Calculated properties

1. YGa2N3 [P3m1, #156], neutral interstitial N (N_{i}), 24-atom cell, from the pure elements: DFT-PBE formation energy 2.19 eV
2. ordered Si0.5Ge2.5N4 [Pm, #6], neutral Ge vacancy (V_{Ge}) (site 1 of 5), 28-atom cell, from the pure elements: PET-OMat-S (machine-learned potential) formation energy 8.87 eV
3. Bi2Sb2Se3Te3 [P-1, #2], neutral Bi antisite on the Te site (Bi_{Te}) (3-fold site), 30-atom cell, from the pure elements: MACE-MPA-0+D3(BJ) (machine-learned potential) formation energy 0.44 eV
4. InAl2As3 [P3m1, #156], neutral Li interstitial defect (Li_{i}), 24-atom cell, from the pure elements: PBE+D3(BJ) (remark: doubtful: it includes the strain energy of another functional's geometry) formation energy 0.13 eV
5. Sn2S3Se [P3m1], neutral H interstitial, 24-atom cell, from the pure elements: DFT-r2SCAN (remark: doubtful: it includes the strain energy of another functional's geometry) formation energy 0.91 eV
6. PbGeSi14 [P-42m], neutral Cu interstitial, 32-atom cell, from the pure elements: revPBE (remark: doubtful: it includes the strain energy of another functional's geometry) formation energy 1.59 eV
7. Mo2SSeTe2 [Cm, #8], neutral Te vacancy (V_{Te}) (site 1 of 4), 24-atom cell, from the pure elements: rVV10 formation energy 2.39 eV
8. CoAl3 [P4/mmm, #123], neutral Co vacancy (V_{Co}), 32-atom cell, Co-rich: DFT-PBE formation energy 1.42 eV
9. MgLa2Ni2 [P4/mbm, #127], neutral La vacancy (V_{La}), 30-atom cell, from the pure elements: PW91 (remark: doubtful: it includes the strain energy of another functional's geometry) formation energy 3.01 eV
10. SiO2 [P6_322, #182], neutral O vacancy (V_{O}) (site 2 of 2), 36-atom cell, O-rich: revPBE+D3 (remark: doubtful: it includes the strain energy of another functional's geometry) formation energy 4.74 eV
11. In4Ga2P3As3 [P1, #1], neutral In antisite on the P site (In_{P}) (site 2 of 3), 24-atom cell, from the pure elements: DFT-PBE (remark: doubtful) formation energy 1.82 eV
12. ordered Sn0.2Si0.8C [P3m1, #156], neutral C vacancy (V_{C}) (site 4 of 5), 30-atom cell, from the pure elements: DFT-PBE formation energy 4.23 eV